Computed values

tetragonal PbZr<sub>0.5</sub>Ti<sub>0.5</sub>O<sub>3</sub>(001) thin film (space group P4mm) with copper (001) top and bottom electrodes shorted together, 16 cation planes thick, ending in (Zr,Ti)O2 below and PbO above, ordered alloy, fcc Cu strained to fit the film, single domain by PBEsol with a finer k-mesh on r²SCAN+rVV10 geometries (remark: not checked against measurements; an interface reacted) → energy difference between polarization states (up minus down) -0.84 J/m²
a shorted capacitor of tetragonal (P4mm) PbZr0.5Ti0.5O3 (001) between V(001) electrodes, 16 cation planes thick, ending in (Zr,Ti)O2 below and PbO above, ordered alloy, bcc V strained to fit the film, single domain by RPBE on r²SCAN+rVV10 geometries (remark: not checked against measurements; the electrode is strained by up to 5.3%; an interface reacted; an energy is sensitive to spin) → energy difference between polarization states (up minus down) 0.07 J/m²
TiN/o-ZrO<sub>2</sub>/TiN stack in short circuit ((001)-oriented Pca2_1 film, Ti-terminated (111) electrodes), 8 cation planes thick, rock-salt TiN strained to fit the film, abrupt single-domain model, polarization counted from cubic fluorite, with 1/2 O added for each outermost cation at its top interface by PBEsol with a finer k-mesh on r²SCAN+rVV10 geometries (remark: not checked against measurements) → energy difference between polarization states (up minus down) -0.07 J/m²
MFM capacitor at V = 0 (film: Pca21 HfO<sub>2</sub> (001), both electrodes: Mo (110)), 8 cation planes thick, bcc Mo strained to fit the film, abrupt single-domain model, polarization counted from cubic fluorite, with 1/2 N added for each outermost cation at its top interface by PBEsol with a finer k-mesh on r²SCAN+rVV10 geometries (remark: not checked against measurements) → energy difference between polarization states (up minus down) -0.12 J/m²
RuO<sub>2</sub>/o-Hf<sub>0.5</sub>Zr<sub>0.5</sub>O<sub>2</sub>/RuO<sub>2</sub> stack in short circuit ((001)-oriented Pca2_1 film, O-terminated (100) electrodes), 8 cation planes thick, ordered alloy, rutile RuO2 strained to fit the film, abrupt single-domain model, polarization counted from cubic fluorite, with 1/2 O removed and 1/2 F added for each outermost cation at its top interface by PBEsol with a finer k-mesh on r²SCAN+rVV10 geometries (remark: not checked against measurements; an electrode reconstructed; an energy is sensitive to spin) → energy difference between polarization states (up minus down) 0.30 J/m²